First-principles data

- orthorhombic HfAl$_{3}$Si (Immm): r2SCAN energy of formation -0.28 eV per atom
- rhombohedral Mg$_{5}$VO$_{6}$ (R$\bar{3}$m): r2SCAN bulk modulus 169 GPa
- monoclinic Mn$_{2}$FeRe$_{2}$F$_{15}$ (Cc): r2SCAN+U weak magnetisation μ0M 36.7 mT
- (CH3Cl)2(Cl2) (P-1): HSE06 calculated least direct gap 4.29 eV
- ZrSnS3 (Pnma): r2SCAN density 4.07 g/cm³, energy above competing phases -18 meV/atom, cohesive energy 4.85 eV/atom [expt.: density = 4.302 g/cm³ (orthorhombic, calculated from X-ray cell)]
- NaLiLu2(NO3)8 (P1): HSE06 energy of formation -0.93 eV per atom
- rhombohedral HfW$_{4}$C$_{5}$ (R$\bar{3}$m), (01$\bar{1}$2)-oriented surface: r2SCAN surface energy 3.06 J/m²
- orthorhombic Cu$_{2}$Fe$_{3}$CrO$_{8}$ (P222$_{1}$): r2SCAN shear modulus 62 GPa, Young's modulus 169 GPa
- trigonal CaAl$_{2}$C$_{2}$ (P$\bar{3}$m1): fully quasi-harmonic phonons in HSE06 (with r2SCAN's k-mesh correction) mean linear thermal expansion at 300 K in the full quasi-harmonic approximation by HSE06 7.7 10⁻⁶/K
- FeWBr3Cl3 (Cc): r2SCAN+U+rVV10 energy of formation -0.88 eV per atom
- orthorhombic GaO (Pnnm): r2SCAN+rVV10 shear modulus 40 GPa, Young's modulus 87 GPa
- hexagonal MnNb$_{7}$Se$_{14}$ (P$\bar{6}$): r2SCAN+rVV10 gain of a spin spiral over the lowest collinear order 0.0 meV per magnetic atom, twist of the spin spiral 0 ° per nm, angle from collinear of the spiral's nearest spins that turn 0.00 °
- KSiC11NF6 (Pm): HSE06 calculated band gap 0.58 eV
- Sc2MoO6 (Pbcn): r2SCAN energy of formation -3.09 eV per atom
- triclinic BiNb$_{2}$O$_{7}$ (P1): r2SCAN+rVV10 energy of formation -2.31 eV per atom
- Ni12Ga7GeAs4 (P1): r2SCAN density 8.13 g/cm³, energy above competing phases 32 meV/atom, cohesive energy 4.13 eV/atom, states at Fermi level 0.29 per eV per atom